Compound & System & Functional & Remark & Result \\
\hline
SiO2(101) (α-cristobalite, 4.9 single silanols/nm²) & reaction O-H* + ScCp3 → O-Sc(C5H5)2* + CpH (first ligand exchange), slab area 1.63 nm² per cell & HSE06-D3(BJ)//r2SCAN+rVV10 & not checked against measurements; a ligand has slipped in that state & adsorption energy E_ads of the reactant (negative = exothermic) -1.33 eV \\
Si(100)-(2×1) fully covered by NH2–Si–Si–H dimers, all oriented the same way within the row & etch step (*Si)2(*SiH)Si(NH2) + HCl(g) → (*Si)2SiCl(NH2) + *SiH2 (HCl breaking the Si-Si dimer bond), supercell cross-section 1.18 nm² & HSE06-D3(BJ)//r2SCAN+rVV10 & not checked against measurements; a proton is already shared or passed in the adsorbed state & adsorption energy E_ads before reaction (negative = exothermic) -0.97 eV \\
NH2/NH-terminated β-Si3N4(0001) (6.0 NH2 nm⁻², 6.0 NH nm⁻²) & reaction N-SiH2(NEt2)* + NH2 → N-SiH2(NH2)* + NEt2 (ligand's substitution by a radical; following N-H* + SiH2(NEt2)2 → N-SiH2(NEt2)* + HNEt2; the grafted Si is bonded to one NH of the surface), periodic surface cell, 1.50 nm² & rev-vdW-DF2//r2SCAN+rVV10 & not checked against measurements; the surface has already gained unpaired spins & E_ads before reaction (negative = bound) -0.63 eV \\
bare InP(111)A-(2×2) & reaction SiH4(g) → SiH3* + H* (dissociative adsorption; SiH3 goes to the P atom and H to the In atom) at two bonded surface atoms (bare In and bare P), periodic surface cell, 1.80 nm² & rev-vdW-DF2//r2SCAN+rVV10 & not checked against measurements & E_ads before reaction (negative = bound) -0.20 eV; reaction energy from separated reactants to product 0.07 eV; reaction energy at the most stable site found, from separated reactants to product -0.29 eV \\
hydroxylated hexagonal La2O3(0001), with 10.0 OH per nm² & reaction O-H* + ZnEt2 → O-ZnEt* + C2H6 (first ligand exchange), 1.20 nm² cell & rev-vdW-DF2//r2SCAN+rVV10 & not checked against measurements & E_ads before reaction (negative = bound) -0.83 eV; reaction energy ΔE, separated reactants → separated products -1.41 eV; reaction energy to the adsorbed product state, referenced to the separated reactants, before desorption -1.70 eV; E_des of the gaseous product 0.29 eV \\
bare Ge(100), with buckled dimers (p(2×2)) & reaction GaMe3 → GaMe2* + Me* (dissociative adsorption), periodic surface cell, 1.28 nm² & RPBE//r2SCAN+rVV10 & not checked against measurements & E_ads before reaction (negative = bound) 0.57 eV; reaction energy from separated reactants to product -0.98 eV; reaction energy at the most stable site found, from separated reactants to product -0.95 eV \\
bare GaP(110) & etch step *GaF + HF(g) → *GaF-F + H (on 1 P) (HF splitting its H-F bond; once the site has reacted with 1 HF), 1.25 nm² cell & ωB97M-V//r2SCAN+rVV10 & not checked against measurements & E_ads before reaction (negative = bound) -1.00 eV \\
Si0.5Ge0.5(100) (2×1) reconstruction with one Cl on each atom of the dimers & etch step Cl2(g) → Cl (held as an anion, near the surface but with no covalent bond to it) + Cl (on the site's own Ge and its neighbour Si), with the surface's Ge-Si (the named bond) parted (the first reaction of Cl2 near the Ge-Si dimer bond of (*Si)2(*SiCl)GeCl), near the site: one Si atom starts bonded to Cl at 2.04, Ge at 2.38, Ge at 2.39, Ge at 2.46 Å, 1.22 nm² cell & rev-vdW-DF2//r2SCAN+rVV10 & not checked against measurements; one random arrangement of the alloy & E_ads before reaction (negative = bound) -0.19 eV; reaction energy relative to the separated reactants -0.25 eV \\
(110) face of GaAs with no preadsorbed species & etch step *AsH + HCl(g) → Cl (on 1 Ga) + *AsH-H (HCl splitting its H-Cl bond; once the site has reacted with 1 HCl), supercell cross-section 1.35 nm² & r2SCAN+rVV10 & not checked against measurements & adsorption energy E_ads before reaction (negative = exothermic) -0.76 eV; product energy relative to the separated reactants -0.45 eV \\
ZnF2(110) & ligand transfer F* + B(CH3)3 → CH3* + BF(CH3)2, which hands CH3 to a top Zn atom (originally bonded to 5 F), 1.65 nm² cell & HSE06-D3(BJ)//r2SCAN+rVV10 & not checked against measurements & E_ads before reaction (negative = bound) -0.70 eV; overall reaction energy, separated reactants to separated products 0.62 eV; reaction energy to the adsorbed products, referenced to the separated reactants, excluding desorption -0.10 eV; desorption energy (E_des) of the gas-phase product 0.72 eV \\
amorphous AlOF & ligand transfer F* + Zn(CH3)2 → CH3* + ZnF(CH3), which hands CH3 to a top Al atom (originally bonded to 4 F and 2 O), 1.39 nm² cell & ωB97M-V//r2SCAN+rVV10 & not checked against measurements; one site of one small amorphous model; the starting site has a lower form & E_ads before reaction (negative = bound) -0.71 eV; overall reaction energy, separated reactants to separated products 1.14 eV; reaction energy to the adsorbed products, referenced to the separated reactants, excluding desorption -0.56 eV; desorption energy (E_des) of the gas-phase product 1.71 eV \\
(100)-oriented MgO with a clean surface & ligand transfer O* + SiF4 → O-SiF3* + F*, which hands F to a top Mg atom (originally bonded to 5 O), 1.41 nm^2 surface supercell & RPBE//r2SCAN+rVV10 & not checked against measurements & E_ads before reaction (negative = bound) -0.53 eV \\